crystal & functional & remark & result \\
\hline
one H2 molecule on free-standing monolayer 1H-MoSe2 with one Se vacancy in the upper face & rev-vdW-DF2 on r²SCAN+rVV10 geometries & r2SCAN+rVV10 missed its lab check on the few such cases measured; one such state, which may not be the lowest & energy relative to the free gas, dissociated and chemisorbed 0.165 eV \\
lone CH₄ molecule on free-standing monolayer 1H-MoS₂ with a hole of one ring made by removing three Mo and three S columns & RPBE-D3(0) on r²SCAN+rVV10 geometries & r2SCAN+rVV10 missed its lab check on the few such cases measured; the empty sheet may be in a higher spin state; one such state, which may not be the lowest & energy with respect to the free gas in the chemisorbed configuration -0.31 eV \\
one H₂S molecule on free-standing graphene with a 10-atom vacancy cluster (two fused rings) edged by 8 C-H groups (one H per rim carbon) & r²SCAN+rVV10 & r2SCAN+rVV10 missed its lab check on the few such cases measured; a lower path may be missing & potential energy at the permeation saddle point relative to infinite gas–sheet separation 0.35 eV; through-plane migration barrier (physisorbed state → TS) 0.62 eV \\
one N2 molecule on free-standing monolayer h-BN with a divacancy & rev-vdW-DF2 on r²SCAN+rVV10 geometries & r2SCAN+rVV10 missed its lab check on the few such cases measured; bonds of the sheet break open; one such state, which may not be the lowest & energy with respect to the free gas in the chemisorbed configuration -4.95 eV \\